First-principles data

| compound | case | method | remark | switching barrier [meV per formula unit] | energy of the reversed state relative to the start, with the dopants left in place [meV per formula unit] | spontaneous polarization (half the charge switched along c) [μC/cm²] |
|---|---|---|---|---|---|---|
| Sc-doped polar orthorhombic Hf₀.₅Zr₀.₅O₂ (Pca2₁) with Sc on 6.25% of cation sites and charge-compensating vacancies on 1.56% of O sites | ε = -3% (biaxial), (111) film, Hf₁₅Zr₁₅Sc₂O₆₃ SQS supercell, uniform P reversal, oxygen moving across the cation planes via a Pbcm structure | r²SCAN | not checked against measurements | 141.0 | 10.4 | 71.4 |